1. ordered Cd0.25Hg0.25Zn0.5Te0.5Se0.5 (Pm): DFT (LDA) energy of mixing from CdHgZn2Te4 and CdHgZn2Se4 in the Pm structure 11.73 meV/atom